Crystal; Case; Functional; Remark; IR intensity per cell summed over both in-plane directions [km/mol]
hydroxylated α-cristobalite SiO₂(101) (single silanols, 4.9 OH/nm²); "band of the rock of CH3 bonded to two Al (mixed with the Si-O stretch of OH bonded to Al and Si; the higher in wavenumber of 2 such; one mode per cell) at the reacting site after the step O-SiMe3* + Al2Me6 → O-Al2Me5* + SiMe4 (earlier: SiMe3(NMe2) binds at O-H and loses NMe2 as HNMe2), 1.6 nm² supercell"; DFT (PBEsol); "not checked against measurements; the product may have lower forms; rough, from few k-points"; 59